DFT results

r²SCAN run on low-density amorphous structure of InGaZnO4 at 5.24 grams per cubic centimetre, O atom (bonded to 1 In and 2 Zn at 1.87 to 2.02 Å), pristine, quenched model 7 (remark: such values missed their lab check; a learned potential made the glass) finished: quadrupole coupling C_Q of ¹⁷O = 4.68 MHz, field-gradient asymmetry η = 0.77